compound  space group  case  method  remark  result
ZrNb2  I4/mmm  -  PET-OMat-S (machine-learned potential)  -  ΔHf 0.03 eV atom⁻¹
Pb3Mg2S3Se2  R3m, no. 160  -  PET-OMat-S (machine-learned potential)  -  bulk modulus K 53 GPa
ordered AlSe0.5S0.5  R3m, no. 160  cell parameters taken from Ga2SeS  PBE+D3(BJ)  without LO-TO splitting  highest-frequency Γ mode without LO–TO splitting 471 cm⁻¹
ordered ZnSe0.5Te0.5  P2, no. 3  -  MACE-MPA-0 (machine-learned potential)  without LO-TO splitting  highest-frequency Γ mode without LO–TO splitting 201 cm⁻¹